1. polar orthorhombic hafnium oxide (space group No. 29), titanium replacing hafnium, charge +2, spin 1, about C1 symmetry, nucleus: Hf with 7 O at 2.09 to 2.21 Å, 2.17 Å from the atom with the most spin: DD-PBE0 on HSE06 geometries (remark: a lower, rearranged state exists; the electron may be partly the host's own) net spin on the atom (in its Voronoi cell) -0.011 electrons
2. amorphous In-Zn mixed oxide with a molar In-to-Zn ratio of 1:5, Zn atom (bonded to 4 O at 1.94 to 2.03 Å), defect-free, melt-quenched sample 3: r²SCAN (remark: such values missed their lab check; a learned potential made the glass) quadrupole coupling C_Q of ⁶⁷Zn 10.6 MHz, field-gradient asymmetry η 0.68
3. AgCl(100) surface, reaction Ag(HCOO)* → Ag vacancy + Ag(HCOO)(g) at a top Ag atom (originally bonded to 4 Cl), 1.81 nm² surface cell: HSE06-D3(BJ)//r²SCAN+rVV10 (remark: not checked against measurements; the whole slab distorted, so it may not be the real surface) desorption energy of the etch product 2.57 eV
4. Ge(SiH3)(OH)2-SiH3 + HO2⁻ reaction in aqueous solution (Ge–Si bond oxidation, SiGe cluster model), 1 further explicit water, etchant at 1 mol/L, an alternative to the lowest path found, multistep oxidation: DLPNO-CCSD(T)/CBS//B3LYP-D4 plus ωB97M-V/SMD solvation (remark: this method missed its lab check; with so few waters the barrier may be far off; ωB97M-V's barriers for Ge and SiGe are far above those from measured etch rates) Gibbs energy barrier at 25 °C (largest rise from the reactants or any minimum reached first) 38.5 kJ/mol
5. amorphous Ga-Zn mixed oxide with a molar Ga-to-Zn ratio of 1:1, Zn atom (bonded to 4 O at 1.92 to 2.01 Å), defect-free, melt-quenched sample 7: r²SCAN (remark: such values missed their lab check; a learned potential made the glass) quadrupole coupling C_Q of ⁶⁷Zn 16.0 MHz, field-gradient asymmetry η 0.64
6. amorphous In-Ga mixed oxide with a molar In-to-Ga ratio of 1:2, O atom (bonded to 3 In and 1 Ga; 3.18 Å from the defect) at an O vacancy holding one H (charge +1; as H on metal; the missing O was bonded to 2 In and 2 Ga; nearest metals Ga at 1.9 Å, In at 2.1 Å, In at 2.3 Å, Ga at 2.5 Å and Ga at 3.7 Å): LAK on r²SCAN geometries (remark: such values missed their lab check; a learned potential made the glass; the structure isn't a minimum in HSE06) quadrupole coupling C_Q of ¹⁷O 2.74 MHz
7. A-lanthanum oxide, strontium replacing lanthanum complexed with yttrium replacing lanthanum, charge 0, spin 1/2, about C1 symmetry, nucleus: La with 7 O at 2.36 to 2.73 Å, 2.66 Å from the atom with the most spin: r²SCAN on HSE06 geometries (remark: a lower, rearranged state exists) net spin on the atom (in its Voronoi cell) -0.007 electrons
8. amorphous In-Zn mixed oxide with a molar In-to-Zn ratio of 1:3, In atom (bonded to 6 O and 1 H; to 6 O without the defect; 2.09 Å from the defect) at an O vacancy with one H 4.1 Å away (charge -1; as H on metal; the missing O was bonded to 1 In and 3 Zn; the metals nearest to the vacant site are In at 1.4 Å, Zn at 1.8 Å, Zn at 2.1 Å, Zn at 2.7 Å and Zn at 3.3 Å): r²SCAN (remark: not checked against measurements; a learned potential made the glass; it may ionize in a larger cell; metals trap two of the electrons, and in HSE06 such forms are almost never as stable as charge +1; without the cell's charged background, about 0.2 eV higher per unit of positive charge; with the core hole its sign may differ) initial-state In 1s binding-energy shift (relative to its element's mean in the defect-free film) 0.16 eV, initial-state In 1s binding-energy shift (relative to the same atom without the defect) 0.19 eV
9. hexagonal wurtzite Al0.75Y0.25N(0001) slab between the C-terminated (111) surfaces of two TaC electrodes shorted together, 8-cation-layer film, minority cations ordered in zigzag chains, NaCl-type TaC electrodes strained to the film's lattice, monodomain, sharp interfaces: RPBE on r²SCAN+rVV10 geometries (remark: not checked against measurements; the electrode is strained by up to 6.2%) out-of-plane electric field in the film (negative if it opposes the polarization) 4.7 MV/cm
10. F diffusion along the coincidence interface between Cu (111) and the N-terminated (0001) face of WC-type TaN, lattices matched 4:3 by surface cells, in-plane rotation 30°, TaN lattice strained to fit by -0.6% and -0.6%: PBEsol (remark: the same calculation in r2SCAN missed its lab check; an idealized interface; some host atoms leave their sites in the lowest form) energy of the interstitial F above the most stable state of F there 1.39 eV
11. oxygen vacancy (V_O) in the vicinity of the Al2SiO5/GaN(0001) interface, 3.0 Å into the amorphous Al2SiO5 from interface 1, the Ga face, (0001), of GaN against Al2SiO5, total charge +1, reaction: H in the O vacancy → the vacancy + H on a nearby anion: HSE06 (remark: one path at one site in one model; the products have a lower arrangement; not checked against measurements) reverse barrier 0.91 eV, reaction energy (final less initial state) 1.06 eV
12. O-capped TiN(111), 1 ML O at next-layer N sites, H on one O in three, band of the O-H stretch of OH bonded to three Ti (one mode per cell) at the reacting site before the step O-H* + SiMe3(NMe2) → O-SiMe3* + HNMe2, cell area 0.9 nm²: rev-vdW-DF2 (remark: not checked against measurements; an idealized termination) infrared intensity (per cell, field normal to the surface) 35 km/mol
13. amorphous Ga-Zn mixed oxide with a molar Ga-to-Zn ratio of 1:2, O atom (bonded to 1 Ga and 2 Zn; 3.92 Å from the defect) at an O vacancy (charge 0; the missing O was bonded to 1 Ga and 3 Zn; nearest metals Zn at 1.6 Å, Zn at 1.7 Å, Ga at 1.8 Å, Zn at 2.3 Å and Zn at 3.5 Å): LAK on r²SCAN geometries (remark: such values missed their lab check; a learned potential made the glass) quadrupole coupling C_Q of ¹⁷O 4.36 MHz
14. Ge(111), with one H on each top Ge atom, etch step (*Ge)3GeH + N2O(g) → (*Ge)2GeH-O-*Ge + N2(g) (N2O inserting O into the Ge-Ge back bond), 1.25 nm² cell: HSE06-D3(BJ)//r²SCAN+rVV10 (remark: not checked against measurements) adsorption energy before reaction (negative if bound) -0.16 eV, reaction energy (from the separated reactants to the separated products) -2.11 eV, reaction energy (from the separated reactants to the adsorbed products, before desorption) -2.23 eV, desorption energy of the gaseous product 0.12 eV
15. Pca2₁ Hf0.5Zr0.5O2 with 6.25% Y on cation sites and 3.12% Cl on anion sites, 0 GPa, Hf15Zr15Y2O62Cl2 quasirandom supercell, single configuration, single domain, 1-axis on the long axis, 3-axis on the polarization vector as defined from cubic fluorite: LDA (remark: not checked against measurements) piezoelectric constant e33 -1.71 C/m², piezoelectric constant e31 -1.23 C/m², piezoelectric constant e32 -1.59 C/m², piezoelectric constant e15 -0.16 C/m², piezoelectric constant e24 0.63 C/m²
16. diffusion of the pair of substitutional W and a vacancy on Ni sites in bulk MnP-type NiSi: PBEsol (remark: not checked against measurements) migration barrier 2.03 eV